According to vdW-DF-cx, the (010) surface of Ta3Mo2Rh (space group Cmmm) (20.1 Å film) has a density of states within about 0.2 eV of the Fermi energy of 0.730 states/eV per atom.

At the PBEsol level, Ti4CuAg5 (space group Amm2) shows an E_f of 0.06 eV per atom.

At the vdW-DF-cx level, Pt incorporated on the Cu sublattice (6-fold site) in CuFeSe₂ (copper iron selenide) (space group P-42m) (1 in every 8 substituted) (remark: doubtful) shows a cell spin magnetic moment of 0.001 μ_B and a max. atomic spin moment m_s of 3.126 μ_B.

According to MGGAC, a neutral vacant Ge site in ordered HfSn₀.₅Ge₀.₅O₄ (space group Pmmm) (supercell size: 48 atoms) has a cell spin magnetic moment of 3.991 μ_B and a max. atomic spin moment m_s of 0.712 μ_B.

At the r2SCAN+D3(BJ) level, a neutral vacant Bi site (next to 1 Se and 5 Te) in Bi₃Sb₃Se₂Te₇ (space group P1) (vs. pure elements, 30 atoms/cell) shows a ΔE_f of 2.02 eV.

According to LDA, the (100) surface of MoCoNi2Si5 (space group I-4m2) (5.6 Å film) (remark: doubtful: it includes the strain energy of another functional's geometry) has a surface energy σ of 2.07 J m-2.

At the PET-OMat-S (machine-learned potential) level, a neutral vacant Ge site (site 3 of 5) in SnGe₅ (tin germanide) (space group P-3m1) (36-atom supercell, Sn-rich conditions) shows a ΔE_f of 1.86 eV.

According to PBEsol, Sb₄O₇ (space group P-1) has an E_f of -1.42 eV per atom.

According to r²SCAN, a (110) slab of Nb-Pt compound Nb₈Pt (space group I4/mmm) (t_film = 13.7 Å) has a density of states within about 0.2 eV of the Fermi energy of 0.990 states/eV per atom.

At the SevenNet-l3i5 (machine-learned potential) level, a neutral Hf antisite on the Zn site in Hf₄ZnInC₂ (hafnium zinc indium carbide) (space group P-6m2) (vs. pure elements, 32 atoms/cell) shows a ΔE_f of 0.92 eV.

According to MS0, As incorporated on the Te sublattice in hexagonal PdTe (1 in every 24 substituted) (remark: doubtful) has a density of states within about 0.4 eV of the Fermi energy of 0.410 states/eV per atom.

At the BEEF-vdW level, a (001) slab of Ti-V-Rh compound Ti₅VRh₆ (space group Immm) (t_film = 6.0 Å) shows a calculated E_g of 0.00 eV.

According to r²SCAN, a neutral Sn antisite on the Ti site (next to 2 Sn and 10 Ti) in Ti-Sn compound Ti₈Sn (space group I4/mmm) (supercell size: 27 atoms) has a density of states within about 0.4 eV of the Fermi energy of 1.141 states/eV per atom.

At the vdW-DF2 level, a (110)-oriented slab of La-Ag-Zn compound La₃Ag₂Zn (t_film ≈ 11 Å, surface ∥ parent {110}_cubic) shows a work function of 3.25 eV.

According to PBEsol, a neutral C interstitial in Mn6N (space group C2/m) (28-atom cell, Mn-rich) has a ΔE_f of 0.15 eV.

At the r²SCAN level, Ta₂VO₆ (tantalum vanadium oxide) (space group C2/m) shows an E_f of -2.86 eV per atom.

At the r2SCAN+D3(BJ) level, a neutral vacant Pt site (site 5 of 5) in ordered PtSSe₀.₈Te₀.₂ (space group P3m1) (vs. pure elements, 45 atoms/cell) shows a ΔE_f of 3.56 eV.

At the PBEsol level, Nb incorporated on the Hf sublattice (site 1 of 3) in ScHf₅C₆ (scandium hafnium carbide) (space group C2/m) (1 in every 20 substituted) shows a density of states within about 0.4 eV of the Fermi energy of 0.204 states/eV per atom.

At the PBEsol+DMFT level, Ru incorporated on the vanadium sublattice in α-Sr₂VO₄ (1 in every 5 substituted) shows a highest long-lived on-site d-electron moment in the paramagnetic (PM) phase of 0.496 μ_B and a largest instantaneous d-shell moment m_inst of 1.507 μ_B.

At the r²SCAN level, Ni substituting for Cu in AuCu2InSn4 (space group P-3m1) (1 in 8) shows a density of states within about 0.4 eV of the Fermi energy of 0.408 states/eV per atom.

According to PBEsol, Sr₂CuF₈ (strontium copper fluoride) (space group C2/m) has a calculated E_g of 0.23 eV.

According to r²SCAN, a neutral interstitial Cu atom in BeZnS₂ (beryllium zinc sulfide) (space group Pna2₁) (supercell size: 32 atoms) has a maximum host-atom displacement of 0.108 angstrom.

At the MACE-MPA-0 (machine-learned potential) level, C incorporated on the Be sublattice in zinc-blende BeSe (1 in every 27 substituted) shows a ΔE_sub of 5.90 eV.

At the PBEsol level, a (10-10) slab of Nb₂C (niobium carbide) (space group P-3m1) (t_film = 5.4 Å) shows a work function of 3.47 eV.